With HSE06, we obtain for La6GePb2 (Amm2) a formation energy from the elements of -0.67 eV/atom.
Calculations on AgPS3 (Immm) with HSE06 yield a crystal density of 2.889 g/cm3, a mean nearest-neighbour distance of 2.162 Å, a unit cell dimension a of 7.176 Å, a lattice parameter b of 8.524 Å, a cell parameter along the c axis of 8.833 Å and an avg. NN distance at the Ag site (13 neighbors) of 3.508 Å.
Calculations on CaIn2CdCl6 (R3) with MS2 yield a m_e* of 0.94 m0.
Calculations on MgBi2O6 (P42/mnm) (+1% biaxial strain in the (001) plane) with PBEsol yield an energy difference ΔE with respect to the unstrained lattice of 1.323 meV atom⁻¹ and an average of the two in-plane principal stresses (tension taken as positive) of 1.995 GPa.
Calculations on HgGa4As4Se (R3m) with PET-OMAD-S+D3(BJ) (machine-learned potential) yield a formation energy from the elements of -0.24 eV/atom.
With PBEsol, we obtain for HfZr3Sn2As2 (P3m1) a wavenumber of the lowest-lying optical phonon at the Brillouin zone centre (negative if imaginary) of 73.14 cm-1.
With EAM (force field), we obtain for TiAu3 (Pm-3m) a v_L (polycrystal) of 3.402 km s⁻¹, a v_t (polycrystal) of 1.277 km s⁻¹ and a Debye temperature derived from elastic moduli of 166.2 K.
Calculations on C10H12Cl2AuN4O2 (P-1) with rVV10 yield a formation energy from the elements of -0.21 eV/atom.
With r2SCAN, we obtain for Y2Pt6Al (C2/m) (+0.75% biaxial strain in the (001) plane) an average volume per atom of 18.1 Å³/atom.
With HSE06, we obtain for AgPbSeBr (P4/nmm) a density of states within about 0.2 eV of the Fermi energy of 0.138 states/eV per atom.
Calculations on W4Mo3 (I4/mmm) (+2% uniaxial strain along [110]) with TASK yield a theoretical energy band gap of 0.00 eV.
With PBEsol, we obtain for kesterite Cu2ZnSiS4 (I-4) an elastic stiffness coefficient c13 of 76.10 GPa, an elastic stiffness coefficient c33 of 123.4 GPa, an elastic stiffness coefficient c44 of 51.52 GPa, a Poisson's ratio (Hill) of 0.317, a v_L (polycrystal) of 5.870 km s⁻¹ and a v_t (polycrystal) of 3.041 km s⁻¹.
With SOGGA, we obtain for PdCuSn (P4/nmm) a density of states within about 0.2 eV of the Fermi energy of 0.426 states/eV per atom.
With HSE06, we obtain for Hf6MnAs2 (P-62m) (remark: doubtful: it includes the strain energy of another functional's geometry) a formation energy from the elements of -0.56 eV/atom.
Calculations on Sc4IrNi2Zn (R-3m) (-1.5% uniaxial strain along [1-100]) with vdW-DF-C09 yield a density of states within about 0.2 eV of the Fermi energy of 0.622 states/eV per atom.
Calculations on Pb4SSe2Te (Cmmm) with PET-OMAD-S (machine-learned potential) yield an average volume per atom of 28.9 Å³/atom.
With TM, we obtain for Mn4RhPt (F-43m) (remark: not the ground state) a density of states within about 0.2 eV of the Fermi energy of 1.108 states/eV per atom, an electron spin polarization in an energy window around E_F of 53.26 % and a largest local magnetic moment (spin contribution) of 1.248 Bohr magnetons.
With r2SCAN, we obtain for Al2CS (I-42d) a unit cell dimension a of 5.009 Å, a cell parameter along the c axis of 9.676 Å, a crystal density of 2.682 g/cm3 and a mean nearest-neighbour distance of 2.059 Å.
Calculations on Hf3TaSn2 (P-3m1) with PET-OMAD-S (machine-learned potential) yield a bulk modulus K of 129 GPa.
Calculations on CuSiP2 (I-42d) (-3.6% uniaxial strain along [100], other dimensions held) with LDA yield a density of states within about 0.2 eV of the Fermi energy of 0.500 states/eV per atom.
Calculations on zircon-type LaVO4 (+2.25% biaxial strain in the (001) plane) with DD-RSH-CAM yield a theoretical minimum direct band gap of 6.317 eV.
With MN15-L, we obtain for NbNi2 (Fd-3m) (+1.6% biaxial strain in the (001) plane, other dimensions held) a theoretical energy band gap of 0.00 eV.
Calculations on In2Al4As5P (P3m1) with r2SCAN+D3(BJ) (remark: doubtful: it includes the strain energy of another functional's geometry) yield a formation energy from the elements of -0.50 eV/atom.
With PET-OMat-S (machine-learned potential), we obtain for MoAs (P63/mmc) a formation energy from the elements of -0.15 eV/atom.
Calculations on SbOBr (P4/nmm) (+1.5% biaxial strain in the (001) plane) with rev-vdW-DF2 yield a hole effective mass (harmonic mean over directions) of 0.789 m0, an energy difference ΔE with respect to the unstrained lattice of 4.142 meV atom⁻¹ and an average of the two in-plane principal stresses (tension taken as positive) of 2.220 GPa.
Calculations on GaAl3P3As (P3m1) with PBEsol yield a bulk modulus K of 82 GPa.
With PET-OMat-S (machine-learned potential), we obtain for Co2Ni3 (I4/mmm) a wavenumber of the lowest-lying optical phonon at the Brillouin zone centre (negative if imaginary) of 124.5 cm-1.
Calculations on Mo4Ru3Al (Pmmm) with LDA (remark: doubtful: it includes the strain energy of another functional's geometry) yield a formation energy from the elements of 0.20 eV/atom.
Calculations on Sc5Ga2C3 (R-3m) with MACE-MPA-0 (machine-learned potential) yield an average volume per atom of 16.2 Å³/atom.
With PBEsol, we obtain for Sn2Ge5Se7 (R-3m) (+1.5% biaxial strain in the (0001) plane) an average volume per atom of 23.1 Å³/atom.
Calculations on ZrGa3 (I4/mmm) with PBEsol yield a density of states within about 0.2 eV of the Fermi energy of 0.278 states/eV per atom, an average electron speed at the Fermi level of 7.339 10⁵ m/s, a VRH shear modulus G of 81.77 GPa, a Young's modulus (Voigt–Reuss–Hill average) of 196.9 GPa, an elastic stiffness coefficient c11 of 198.5 GPa and an elastic stiffness coefficient c12 of 96.82 GPa.
Calculations on RbTmO2 (R-3m) with OFR2 yield a formation energy from the elements of -2.57 eV/atom.